First-principles data

Th₂Mn₂Co₁₅ in R3̄m, (011̄2)-oriented surface
functional: r²SCAN
surface energy: 2.1 J/m2

AgCd₂AlS₄ in I4̄2m, (110)-oriented surface
functional: r2SCAN+rVV10
surface energy: 0.7 J/m2

Sr₂Cu₆P₅ in I4/mmm, (105)-oriented surface
functional: r²SCAN
surface energy: 0.7 J/m2

Sm₃Mg₂Al in P3̄m1, (112̄0)-oriented surface
functional: r²SCAN
surface energy: 1.0 J/m2

Ti₄CN₂ in Cmcm, (012)-oriented surface
functional: r²SCAN
surface energy: 2.2 J/m2

MgPd₄Au₄ in I4/mmm, (211)-oriented surface
functional: r²SCAN
surface energy: 1.4 J/m2

Ca₄Rh₇Bi₆ in Im3̄m, (111)-oriented surface
functional: r²SCAN
surface energy: 0.9 J/m2

TbMgCo₄ in F4̄3m, (100)-oriented surface
functional: r²SCAN
surface energy: 1.8 J/m2

Fe₆Co in R3̄m, (011̄5)-oriented surface
functional: r²SCAN
surface energy: 2.6 J/m2

LaPd₂Sb₂ in P4/nmm, (102)-oriented surface
functional: r²SCAN
surface energy: 0.9 J/m2

TiVP in Pnma, (001)-oriented surface
functional: r2SCAN+rVV10
surface energy: 2.8 J/m2

ordered GaAs₀.₈₇₅P₀.₁₂₅ in F4̄3m, (110)-oriented surface
functional: r²SCAN
surface energy: 0.7 J/m2

TiNiGe in Pnma, (210) surface, no spin
functional: r²SCAN
surface energy: 1.9 J/m2

LaPt₃Si in P4mm, (111)-oriented surface
functional: r²SCAN
surface energy: 1.2 J/m2

Ba(SCN)₂ in C2/c, (100)-oriented surface
functional: r²SCAN
surface energy: 0.2 J/m2

Zr₂Si in I4/mcm, (312)-oriented surface
functional: r²SCAN
surface energy: 2.1 J/m2

BaMgO₂ in P3₁21, (011̄1)-oriented surface
functional: r²SCAN
surface energy: 1.1 J/m2

C15 ZrMo₂ in Fd3̄m, (100)-oriented surface
functional: r²SCAN
surface energy: 2.8 J/m2

ordered Ge₀.₃₁₂₅Si₀.₆₈₇₅ in P1, (111)-oriented surface
functional: r²SCAN
remark: may be polar
surface energy: 1.4 J/m2

ordered Cd₀.₈Zn₀.₂Te in I4̄, (310)-oriented surface
functional: r2SCAN+rVV10
surface energy: 0.5 J/m2

Ca(SH)₂ in Pnnm, (011)-oriented surface
functional: r²SCAN
surface energy: 0.3 J/m2

LaSnBi in Cmcm, (150)-oriented surface
functional: r²SCAN
surface energy: 0.8 J/m2

Rb₂Pb₂S₃ in I2₁3, (100)-oriented surface
functional: r2SCAN+rVV10
remark: may be polar
surface energy: 0.4 J/m2

Cu₃AsS₄ in I4̄2m, (112)-oriented surface
functional: r²SCAN
surface energy: 0.4 J/m2